Calculated properties

bare TiN(100) surface, reaction SiMe3(NHSiMe3) → SiMe3* + NHSiMe3* (SiMe3(NHSiMe3) = hexamethyldisilazane), 1.16 nm² periodic slab model | optB88-vdW//r2SCAN+rVV10 (remark: not checked against measurements) | reaction energy to the adsorbed products, relative to the separated reactants -0.77 eV
rutile TiO2 with 1 Sn for Ti in 8 formula units, (101) film clamped to the lattice of SnO2, space group P1 | GGA-PBEsol (remark: not checked against measurements; for one orientation of the dopants) | theoretical band gap E_g 2.17 eV
reaction Pd(OH)2(g) → Pd(OH)(g) + OH(g) | r2SCAN-D4//ωB97X-D3(BJ) (remark: not checked against measurements) | BDE(0 K) 2.87 eV
methylated a-SiO2 (SiOCH model) with 2.8 Si-CH3 and 1.4 OH per nm², reaction O-H* + SiH4 → O-SiH3* + H2, 1.45 nm² periodic slab model | r2SCAN+rVV10 (remark: one patch of a glass that a learned potential made; the slab may have a lower form) | H-H separation at the saddle point (bond formed in the reaction) 1.19 Å | d_TS(Si–O) of the bond formed in the reaction 1.89 Å | O–H separation at the saddle point for the bond that breaks 1.10 Å | Si–H separation at the saddle point for the bond that breaks 1.70 Å | minimum possible magnitude of the transition state's imaginary frequency 1075 cm⁻¹ | zero-point correction to the TS energy referenced to the separated reactants -0.04 eV
a-InGaZnO4 (cooling rate 3 K/ps), Zn atom (bonded to 4 O; 3.34 Å from the defect) at interstitial H (charge -1; as a hydroxyl; nearest metals Ga at 2.5 Å, Zn at 2.5 Å, In at 2.6 Å, In at 2.6 Å and Zn at 3.3 Å) | HSE06 on r2SCAN geometries (remark: such values missed their lab check; a learned potential made the glass; it may ionize in a larger cell; metals trap two of the electrons, and in HSE06 such forms are almost never as stable as charge +1) | nuclear quadrupole coupling constant C_Q of ⁶⁷Zn -25.8 MHz
SOBr + O⁻ channel of DEA to gaseous SO2Br | B2GP-PLYP-D3(BJ)//ωB97X-D3(BJ) (remark: not checked against measurements) | reaction threshold energy from thermochemistry at 0 K 2.28 eV
amorphous In-Ga-Zn oxide (In:Ga:Zn = 1:2:1), O atom (bonded to 3 Ga; 2.86 Å from the defect) at an O vacancy (charge +2; the missing O was bonded to 3 Ga; nearest metals Ga at 2.5 Å, Ga at 2.7 Å, Ga at 3.3 Å, Zn at 3.3 Å and Zn at 3.4 Å) | LAK on r2SCAN geometries (remark: such values missed their lab check; a learned potential made the glass; includes a lasting rearrangement of the glass) | C_Q(¹⁷O) 4.44 MHz
bare Cu(111) slab, reaction SiMe2(nBu)(NMe2) → C8H20NSi* + H* (by C-H scission; SiMe2(nBu)(NMe2) = butyl(dimethylamino)dimethylsilane), 1.48 nm² periodic slab model | RPBE//r2SCAN+rVV10 (remark: r2SCAN+rVV10 missed its lab check on barriers; a lower path may exist) | activation energy from the adsorbed state 1.58 eV | E_TS relative to the separated reactants 2.56 eV
amorphous phase of Mo54Si36O10, generated by melt quenching | LDA on PBEsol geometries (remark: a learned potential made the glass) | DOS(E_F) 0.57 states/(eV atom)
aqueous cleavage of the Si-H bond of Si(NH2)3-H (a cluster model of hydrogen-rich nitride or polysilazane) by OH⁻, with 3 extra explicit water molecules and 1 M etchant, via an associative route | LC-ωPBE-D3(BJ)/SMD//B3LYP-D4 (remark: this method missed its lab check) | G(reactant complex) − G(separated reactants) at 25 °C 33.8 kJ/mol | relative Gibbs energy of TS1 (Si-O bond forming and H transfer, 25 °C, separated reactants taken as zero) 67.7 kJ/mol | G(first intermediate, adduct) − G(separated reactants) at 25 °C 35.3 kJ/mol | Gibbs energy of the Si–H cleavage transition state (TS2) at 25 °C measured from the reactants at infinite separation 58.1 kJ/mol | ΔG of the second intermediate vs. separated reactants (bond broken, new group bound to the center, 25 °C) 23.4 kJ/mol | Gibbs free energy change at 25 °C from the isolated reactants to the third transition state (transfer of hydrogen) 28.0 kJ/mol
gas-phase reaction GaMe2(OCH2CF3) → GaMe2 + OCH2CF3 | a collision-limit estimate on r2SCAN-D4//PBE0-D3(BJ) (remark: not checked against measurements) | upper limit of log10 k∞ (k∞ in s⁻¹) at 200 °C -24.4 | upper limit of log10 k∞ (k∞ in s⁻¹) at 300 °C -16.6 | upper limit of log10 k∞ (k∞ in s⁻¹) at 400 °C -11.2
a-Si3N4 surface bearing 4.3 NH2 groups and 4.3 NH groups per nm², reaction NH2* + EtOH → OEt* + NH3 (EtOH = ethanol), surface cell area 1.16 nm², p = 10 Pa | transition-state theory on HSE06-D3(BJ)//r2SCAN+rVV10 (remark: r2SCAN+rVV10 missed its lab check on sticking probabilities; its edge-sharing tetrahedra may be unusually reactive; one patch of a glass that a learned potential made; the slab has a lower form; with estimated vibrations) | log10 of the surface reaction rate constant relative to the adsorbed state, k in s⁻¹, T = 250 °C -5.1
Mo(CH2CHCH2)(CH2CHCH)/Mo(110) | rev-vdW-DF2 (remark: this method missed its lab check; some starts fell apart, so it may be short-lived) | formation energy E_f with respect to solid molybdenum and gaseous CH4 and H2 3.84 eV
amorphous In-Ga-Zn oxide (In:Ga:Zn = 1:1:2), O atom (bonded to 3 In and 1 Zn; 3.55 Å from the defect) at interstitial H (charge -1; as a hydroxyl; nearest metals Zn at 2.3 Å, In at 2.5 Å, In at 2.8 Å, Zn at 2.8 Å and Ga at 3.1 Å) | r²SCAN (remark: not checked against measurements; a learned potential made the glass; it may ionize in a larger cell; metals trap two of the electrons, and in HSE06 such forms are almost never as stable as charge +1; includes a lasting rearrangement of the glass; without the cell's charged background, about 0.2 eV higher per unit of positive charge; with the core hole its sign may differ) | O 1s XPS binding energy shift (initial-state approximation) referenced to the mean of all O sites in the defect-free film 0.35 eV | initial-state ΔBE(O 1s) vs. the same atom without the defect 0.50 eV
CuBi in Pmma, No. 51, r2SCAN-relaxed structure, b < a < c | r2SCAN+SOC (remark: without dispersion, so weakly bound layers or chains may lie too far apart) | ρ₀λ product along a (constant mean free path approximation) 18.8 ×10⁻¹⁶ Ω m² | resistivity–mean free path product for transport along b, constant-λ approximation 18.2 ×10⁻¹⁶ Ω m² | (ρ₀λ)_c, constant mean free path 225 ×10⁻¹⁶ Ω m² | constant-mean-free-path ρλ (harmonic mean over the three principal axes) 26.6 ×10⁻¹⁶ Ω m²
Ti2AlC in P63/mmc, No. 194, vacancy-mediated migration of silicon, substitutional on the Al site, paired with V_Al | PBEsol on r2SCAN geometries (remark: the same calculation in r2SCAN missed its lab check; diffusion in real samples may be far faster) | activation energy of diffusion with equilibrium vacancies, referenced to bulk Al 3.83 eV
Si substituting for Al at the Σ3 (112)[1-10] symmetric tilt grain boundary in CsCl-type RhAl, one solute atom per 0.87 nm² | GGA-PBEsol (remark: not checked against measurements) | Rice-Wang embrittlement energy per solute atom, signed negative for embrittlers and positive for cohesion enhancers, solute at its lowest-energy site on either fracture surface -0.52 eV
reaction Ru(acac)2(CO)* → Ru(acac)2* + CO* on Ru(10-15), acac: acetylacetonate | rev-vdW-DF2 | stretched Ru-C bond length in the TS geometry (bond breaking) 2.18 Å | imaginary frequency of the transition state (magnitude, rigid slab) 117 cm⁻¹ | net atomic Bader charges summed over the adsorbate in the transition state -1.27 e | ZPE(TS) − ZPE(reactant state) -0.01 eV
gas-phase reaction Ta(NtBu)(NMe2)3 + HF → Ta(NtBu)F(NMe2)2 + HNMe2 | ωB97M-V//PBE0-D3(BJ) (remark: not checked against measurements) | reaction enthalpy change, ΔH_rxn (298 K) -90.1 kJ/mol | Gibbs free energy of reaction at 298 K and 1 bar -102 kJ/mol | Gibbs free energy of reaction at 500 K and 1 bar -110 kJ/mol | Gibbs free energy of reaction at 700 K and 1 bar -119 kJ/mol
wz-Ga0.75Sc0.25N with O impurities on 6.25% of anion lattice sites, compensated by vacancies on 2.08% of cation lattice sites, 0 GPa, Ga35Sc12N45O3 quasirandom supercell, single configuration | r²SCAN (remark: the same calculation in r2SCAN+rVV10 missed its lab check) | in-plane optical dielectric constant (perpendicular to c) 5.51 | high-frequency dielectric constant parallel to the c axis 5.64
ligand substitution [Ni(H2O)6]²⁺ + CH3O3S⁻ ⇄ [Ni(CH3O3S)(H2O)5]⁺ + H2O in aqueous medium, ligand, in any protonation state: methanesulfonate | PBE0-D3(BJ)/SMD//B3LYP-D4 with no outer waters (remark: the same calculation in ωB97M-V/SMD missed its lab check; the method's mean absolute error on like measurements is 8.8 log units) | base-10 logarithm of the binding constant K at 25 °C 3.4
freestanding (210)-oriented brookite (Pbca) TiO2 film 3 cation layers thick, pristine surface, indexed using lattice parameters 9.2, 5.4 and 5.1 Å | LDA on r2SCAN+rVV10 geometries (remark: not checked against measurements; these methods wrongly put other TiO2 phases below rutile) | energy relative to bulk rutile (P42/mnm) 324.1 meV per cation | parent-crystal energy referenced to the bulk P42/mnm rutile phase -31.7 meV per cation
amorphous InGaZnO4 capped with amorphous HfO2, model's only O atom bonded to three Zn and one Ga in the amorphous InGaZnO4 in a stack | PBEsol on HSE06 geometries (remark: atoms' shifts narrowly missed their lab check; one small model of the interface) | initial-state ΔE_B(O 1s) relative to the mean E_B inside amorphous InGaZnO4 0.04 eV
HfZrO4 in Pc, No. 7, magnesium-on-hafnium substitution, polar orthorhombic phase, Hf and Zr in alternate (001) planes, charge -1, spin 1/2, about C1 symmetry, nucleus: O with 1 Mg at 2.11 Å, 1 Hf at 2.26 Å and 1 Zr at 2.28 Å, with the most spin | HSE | isotropic hyperfine interaction with the oxygen-17 nucleus -46.9 MHz | axial component of the ¹⁷O hyperfine tensor, (A∥ − A_iso)/2 -126 MHz | ¹⁷O NQCC -14.6 MHz | quadrupolar asymmetry parameter η_Q 0.05 | Voronoi spin population of the atom 0.854 electrons | net s-electron spin within the atom's projector augmented-wave sphere 0.012 electrons
free film of θ (C2/m) Al2O3, with water at a chemical potential of -1.5 eV from a free molecule's energy at 0 K, from bulk and surface energies alone | r2SCAN+rVV10 (remark: this method missed its lab check) | thickness below which it is more stable than the α (corundum, R-3c) phase (at that phase's density) 2.4 nm
Si0.5Ge0.5(100)-(2×1) surface, each dimer atom capped by one F, etch step (*Ge)(*GeF)(*Si)SiF + F(g) → (*Ge)(*Si)SiF2 + *GeF• (F• breaking the Si-Ge dimer bond, from the Si side), four-coordinate silicon site, initial bond distances 1.59 Å to fluorine, 2.36 Å to silicon, 2.39 and 2.47 Å to germanium, 1.22 nm² cell | r2SCAN+rVV10 (remark: one random arrangement of the alloy) | zero-point energy correction to the reaction energy, from separated reactants to product 0.06 eV
bare Cu2O(111), ordered monolayer of the alcohol C18H38O (R-OH → RO* + H*, R = octadecyl, H* on a surface anion) | rev-vdW-DF2 (remark: this kind of calculation missed its lab check; a non-stoichiometric surface may be more stable; at one density or more, not every molecule is bonded to the surface; at one density or more, protons moved, so the layer isn't quite the equation's product; at one density or more, includes a rearrangement of the surface) | packing density with the lower energy per molecule (3.23 vs. 4.84) 3.23 molecules/nm²
aqueous conversion of [Co(C3H2O4)2(H2O)2]²⁻ (octahedral, quartet, ligand bound by 4 carboxyl O) to [Co(C3H2O4)2(H2O)3]²⁻ (octahedral, quartet, ligand bound by 3 carboxyl O), balanced by liquid water; ligand, in any protonation state: malonate | r2SCAN-D4/SMD//B3LYP-D4 with no outer waters (remark: not checked against measurements) | ΔG⦵ at 25 °C 12.0 kJ/mol
L12 Al3Sc in Pm-3m, No. 221, scandium vacancy | RPBE (remark: not checked against measurements) | relaxation volume -6.7 Å^3 | formation energy sensitivity to equibiaxial tensile strain in the (001) plane, ∂E_form/∂ε 54 meV/% | formation energy change per unit tensile strain under [100] uniaxial stress 22 meV/%
zinc-blende GaAs in F-43m, No. 216, complex of an arsenic vacancy and an interstitial hydrogen atom, charge +1, spin 1/2, about Cs symmetry, nucleus: Ga with 3 As at 2.46 to 2.48 Å and 1 H at 2.79 Å, with the most spin | HSE (remark: this charge is never the stable one; the isotropic part lacks core polarization) | gallium-69 hyperfine parameter along the principal axis of weakest coupling 1552 MHz | ⁶⁹Ga principal hyperfine coupling constant (second largest in magnitude) 1556 MHz | ⁶⁹Ga A-tensor eigenvalue of largest magnitude 1769 MHz
MeOH adsorbed on amorphous HfO2 with 6.7 F per nm², non-dissociative adsorption, θ = 0.84 nm⁻² | rev-vdW-DF2//r2SCAN+rVV10 (remark: not checked against measurements; one small patch, and a learned potential made the glass; the surface is metastable, as it has a lower form; a bond of the surface opens) | binding energy to the surface (negative if bound) -1.33 eV
RhO(CH2CHCH2)/Rh(111) | rev-vdW-DF2 | d_min(Rh_ads-Rh_surf) 2.51 Å | shortest O–Rh bond length between adsorbate and surface 2.01 Å | maximum Rh-C bond length within the adsorbate 2.17 Å | d_max(C-C) within the adsorbate 1.42 Å | d_Rh–O of the adsorbed species 2.01 Å